NiHfSi(110) surface (F-43m), NM calculation | r²SCAN | E_surf: 2.52 J m⁻²
CaLi2Te2 (P-3m1) | r²SCANh | calculated band gap: 3.35 eV